Computed values

amorphous hydrogenated silicon carbonitride (a-SiCN:H) containing 21 at.% hydrogen (Si₄₆N₃₂C₂₆H₂₈ model), reaction Si-H + NH3 → Si-NH2 + H2 of one molecule with one Si-H bond, at one 1.49 Å bond picked for a low transition state, with the attacked Si bonded to 1 H and 3 C, and the leaving H to 1 Si / r²SCAN+rVV10 (remark: this method missed its lab check on reaction energies; the glass is a bond-switching model; this glass's gap and easiest reactions may be those of defects) / reaction energy (relative to the gas-phase molecule and pristine glass, by-product in the gas phase, negative if exothermic): -0.59 eV
gaseous Mo(O2CH)⁻, septet, anion of: (formato)molybdenum / PBE0-D3(BJ)//ωB97X-D3(BJ) (remark: a ground state's spin is unsure) / quintet electronic energy relative to the septet: 0.26 eV